Formula  Symmetry  System  Method  Remark  Result
magnesia (MgO)  Fm-3m, cubic  primary O recoil, PKA bonded to 6 Mg, 184-atom supercell, T = 0 K, recoil about 3° off [211] and 33° from the direction to a bonded neighbor, impact parameter 1.1 Å with the Mg atom 1.8 Å ahead, single trajectory at a PKA energy of 42.8 eV  r²SCAN molecular dynamics  -  distance of the primary knock-on atom (PKA) from its initial position at 2.48 fs 0.56 Å; distance of the primary knock-on atom (PKA) from its initial position at 3.98 fs 0.88 Å; distance of the primary knock-on atom (PKA) from its initial position at 5.53 fs 1.19 Å; distance of the primary knock-on atom (PKA) from its initial position at 8.42 fs 1.68 Å; distance of the primary knock-on atom (PKA) from its initial position at 12.42 fs 2.28 Å; distance of the primary knock-on atom (PKA) from its initial position at 19.14 fs 2.66 Å
molybdenum(IV) sulfide (MoS2)  -  primary Mo recoil, 2H polytype, 6-fold S-coordinated, 150-atom supercell at 0 K, r2SCAN+rVV10 lattice constants, recoil along [0.69 0.31 -1 -0.51], 31° from the nearest bond direction, impact parameter 1.2 Å to the S atom 2.1 Å ahead, single trajectory at a 22.6 eV recoil  r²SCAN molecular dynamics  -  distance of the primary knock-on atom (PKA) from its initial position at 6.38 fs 0.42 Å; distance of the primary knock-on atom (PKA) from its initial position at 9.98 fs 0.64 Å; distance of the primary knock-on atom (PKA) from its initial position at 13.95 fs 0.86 Å; distance of the primary knock-on atom (PKA) from its initial position at 20.81 fs 1.17 Å; distance of the primary knock-on atom (PKA) from its initial position at 30.35 fs 1.52 Å; distance of the primary knock-on atom (PKA) from its initial position at 46.3 fs 2.06 Å
IGZO (InGaZnO4)  -  primary O recoil, layered, Ga/Zn-ordered structure, axes b < a < c, bonded to 3 In and 1 Zn, 182-atom cell at 0 K, kicked along [-0.74 1 -0.52], 51° from pointing at a bonded neighbour, on a line that passes 0.7 Å from the Ga atom 3.8 Å ahead, one trajectory after a recoil of 17.2 eV  r²SCAN molecular dynamics  may be off, as a trajectory didn't conserve energy well  distance of the primary knock-on atom (PKA) from its initial position at 28.66 fs 2.73 Å; distance of the primary knock-on atom (PKA) from its initial position at 42.84 fs 2.79 Å; distance of the primary knock-on atom (PKA) from its initial position at 62.71 fs 2.52 Å; distance of the primary knock-on atom (PKA) from its initial position at 93.98 fs 2.33 Å; distance of the primary knock-on atom (PKA) from its initial position at 140.2 fs 2.60 Å; distance of the primary knock-on atom (PKA) from its initial position at 210.94 fs 2.61 Å
aluminum antimonide (AlSb)  F-43m, cubic  primary Al recoil, 9.95 eV PKA bonded to 4 Sb, 144-atom supercell, 0 K, recoil along [-1 1 0.2], 43° from the direction to a bonded neighbor, impact parameter 0.6 Å relative to the Al atom 4.3 Å ahead, single trajectory  r²SCAN molecular dynamics  -  distance of the primary knock-on atom (PKA) from its initial position at 408.7 fs 5.09 Å; distance of the primary knock-on atom (PKA) from its initial position at 608.36 fs 5.27 Å
WSe2  -  recoiling W atom, 2H polytype, bonded to 6 Se, 150-atom cell at 0 K, at r2SCAN+rVV10's lattice, kicked along [1 -0.71 -0.29 -0.73], 24° from pointing at a bonded neighbour, on a line that passes 1.0 Å from the Se atom 2.3 Å ahead, one trajectory after a recoil of 27.1 eV  r²SCAN molecular dynamics  -  distance of the primary knock-on atom (PKA) from its initial position at 9.45 fs 0.49 Å; distance of the primary knock-on atom (PKA) from its initial position at 14.04 fs 0.71 Å; distance of the primary knock-on atom (PKA) from its initial position at 19.18 fs 0.93 Å; distance of the primary knock-on atom (PKA) from its initial position at 27.89 fs 1.22 Å; distance of the primary knock-on atom (PKA) from its initial position at 43.15 fs 1.60 Å; distance of the primary knock-on atom (PKA) from its initial position at 63.25 fs 2.07 Å
antimony tritelluride (Sb2Te3)  -  primary Te recoil, tetradymite structure, PKA bonded to 6 Sb, 140-atom supercell at 0 K, r2SCAN+rVV10 lattice constants, recoil direction [-0.35 1 -0.65 0.03], 36° off the nearest bond direction, impact parameter 0.9 Å to the Te atom 4.2 Å ahead, single trajectory at a PKA energy of 10.9 eV  r²SCAN molecular dynamics  -  distance of the primary knock-on atom (PKA) from its initial position at 7.97 fs 0.32 Å; distance of the primary knock-on atom (PKA) from its initial position at 10.77 fs 0.43 Å; distance of the primary knock-on atom (PKA) from its initial position at 16.46 fs 0.66 Å; distance of the primary knock-on atom (PKA) from its initial position at 25.39 fs 0.99 Å; distance of the primary knock-on atom (PKA) from its initial position at 35.35 fs 1.32 Å; distance of the primary knock-on atom (PKA) from its initial position at 51.97 fs 1.74 Å
aluminum arsenide (AlAs)  F-43m, cubic  primary As recoil, 46.9 eV PKA bonded to 4 Al, 144-atom supercell, 0 K, recoil along [-0.08 -1 -0.75], 33° from the direction to a bonded neighbor, impact parameter 0.6 Å relative to the As atom 4.0 Å ahead, single trajectory  r²SCAN molecular dynamics  -  distance of the primary knock-on atom (PKA) from its initial position at 60.4 fs 3.60 Å; distance of the primary knock-on atom (PKA) from its initial position at 88.87 fs 4.03 Å; distance of the primary knock-on atom (PKA) from its initial position at 134.5 fs 4.79 Å; distance of the primary knock-on atom (PKA) from its initial position at 202.69 fs 5.71 Å; distance of the primary knock-on atom (PKA) from its initial position at 299.7 fs 5.29 Å; distance of the primary knock-on atom (PKA) from its initial position at 451.07 fs 4.94 Å
indium(III) phosphide (InP)  F-43m, cubic  primary P recoil, struck atom bonded to 4 In, 15.7 eV transferred, single event, 144 atoms per cell, 0 K, initial momentum along [0.17 -1 0.01], 48° off the direction to a bonded atom, In lying 4.6 Å downrange at a lateral offset of 1.7 Å  r²SCAN molecular dynamics  -  distance of the primary knock-on atom (PKA) from its initial position at 38.35 fs 2.99 Å; distance of the primary knock-on atom (PKA) from its initial position at 59 fs 3.76 Å; distance of the primary knock-on atom (PKA) from its initial position at 86.68 fs 4.58 Å; distance of the primary knock-on atom (PKA) from its initial position at 129.85 fs 5.86 Å; distance of the primary knock-on atom (PKA) from its initial position at 193.33 fs 5.84 Å; distance of the primary knock-on atom (PKA) from its initial position at 291.57 fs 5.72 Å
ordered In0.5Ga0.5As  -  primary Ga recoil, ZB with CuAu ordering, 4 As nearest neighbours, 144-atom cell, 0 K, PKA direction [-0.41 -1 -0.02], 41° off the nearest-neighbour bond, straight-line miss distance 1.3 Å at the As atom 4.7 Å ahead, single run at 24.8 eV  r²SCAN molecular dynamics  -  distance of the primary knock-on atom (PKA) from its initial position at 5.39 fs 0.44 Å; distance of the primary knock-on atom (PKA) from its initial position at 8.17 fs 0.67 Å; distance of the primary knock-on atom (PKA) from its initial position at 12.49 fs 1.00 Å; distance of the primary knock-on atom (PKA) from its initial position at 17.05 fs 1.34 Å; distance of the primary knock-on atom (PKA) from its initial position at 26.63 fs 1.99 Å; distance of the primary knock-on atom (PKA) from its initial position at 38.17 fs 2.76 Å